Calculated properties

orthorhombic SmAgGe (Cmc21) by PET-OMat-S (machine-learned potential) -> elastic Debye temperature 264.7 K
tetragonal Ba2MnWO6 (I4/mmm) by r2SCAN (remark: not the ground state) -> elastic Debye temperature 418.1 K
orthorhombic Sc2S2Te (Immm) by PBEsol -> elastic Debye temperature 329.5 K
Ga5C3N (P63mc) by PBEsol -> elastic Debye temperature 585.3 K
InNiGaF6 (P312) by r2SCAN -> elastic Debye temperature 250.9 K
monoclinic MnPdPt2Ni2 (P2/m) by PET-OMat-S (machine-learned potential) -> elastic Debye temperature 298.8 K
tetragonal Pb5GeSe3S3 (P4/mmm) by r2SCAN -> elastic Debye temperature 221.0 K
orthorhombic ordered ZrS1.5Se0.5 (Fmm2) by r2SCAN+D3(BJ) -> elastic Debye temperature 296.2 K
orthorhombic Pt3Ir2Al (Cmmm) by r2SCAN -> elastic Debye temperature 296.2 K
VCu3 (Pmmn) by PET-OMat-S (machine-learned potential) -> elastic Debye temperature 362.2 K
AgNa4Cl5 (Immm), on the lattice of KNa4Cl5 by HSE06 -> elastic Debye temperature 206.0 K
BaPbHgO2Cl2 (Cm) by HSE06 -> elastic Debye temperature 166.1 K
orthorhombic ordered SrSe0.25Te0.75 (Cmmm) by LDA -> elastic Debye temperature 232.7 K
orthorhombic Pt10PbSi (Pmmm) by PBEsol -> elastic Debye temperature 212.4 K
Mg2As2O7 (P-1) by SevenNet-0+D3(BJ) (machine-learned potential) -> elastic Debye temperature 486.6 K
monoclinic SrCF (C2/m) by r2SCAN -> elastic Debye temperature 295.4 K
AgAlS2 (R3m) by PET-OMAD-S (machine-learned potential) -> elastic Debye temperature 329.1 K
rhombohedral CaScS2 (R-3m) by HSE12s -> elastic Debye temperature 525.9 K
orthorhombic Y5P4S (Immm) by PBEsol -> elastic Debye temperature 442.1 K
orthorhombic Nb8Rh (Fmmm) by PBEsol -> elastic Debye temperature 343.9 K
trigonal Sn2Ge3C (P3m1) by PBEsol -> elastic Debye temperature 300.2 K
tetragonal Ru2RhAl (P4/mmm) by PBEsol -> elastic Debye temperature 418.7 K
tetragonal ordered In0.5Al0.5Ni (P4/mmm) by PBEsol -> elastic Debye temperature 384.8 K
rhombohedral SrSnTi2O6 (R3) by r2SCAN -> elastic Debye temperature 402.4 K